DFT results

When Sn incorporated on the Si sublattice in hexagonal Si3 Y5 (space group P63/mcm) (sublattice concentration 1/12) is calculated with DFT-LDA, the density of states within about 0.4 eV of the Fermi energy is 0.686 states/eV per atom.
When orthorhombic C2 Cd1 Ge1 Mo4 (space group Amm2) is calculated with GGA-PBEsol, the density of states within about 0.4 eV of the Fermi energy is 0.536 states/eV per atom.
When a neutral Mo vacancy (next to 6 Se) in TaMo3Se7Te (space group Cm) (24-atom cell) is calculated with HSE06 hybrid DFT, the density of states within about 0.4 eV of the Fermi energy is 0.201 states/eV per atom.
We ran r2SCAN meta-GGA on rhombohedral Ni7 Ti6 (space group R-3m) and found that its density of states within about 0.4 eV of the Fermi energy is 1.022 states/eV per atom.
When Ti2PbN (space group R-3m) is calculated with r2SCAN meta-GGA, the density of states within about 0.4 eV of the Fermi energy is 0.604 states/eV per atom.
When Ni8Sn2Sb (space group Immm) is calculated with rev-vdW-DF2, the density of states within about 0.4 eV of the Fermi energy is 0.778 states/eV per atom.
We ran mBEEF on the neutral C interstitial in cubic Ir1 Mn3 (space group Pm-3m) (simulation box of 32 atoms) and found that its density of states within about 0.4 eV of the Fermi energy is 0.844 states/eV per atom, its spin polarization around the Fermi energy is -25.56 %, its total spin magnetic moment of the cell is 98.4 μ_B and its largest on-site spin moment is 4.029 μ_B.
When a neutral Zr vacancy in tetragonal Cr1 N4 Ti2 Zr1 (space group P4/mmm) (simulation box of 32 atoms) is calculated with GGA-PBEsol, the density of states within about 0.4 eV of the Fermi energy is 0.429 states/eV per atom, the spin polarization around the Fermi energy is 12.06 % and the largest on-site spin moment is 2.168 μ_B.